MACE-MPA-0 (machine-learned potential) predicts that BiCsSSe (#160) has a V/N of 33.5 A^3/atom.
rVV10 predicts that Ag2RhCl6 (R-3) has a V/N of 22.6 A^3/atom.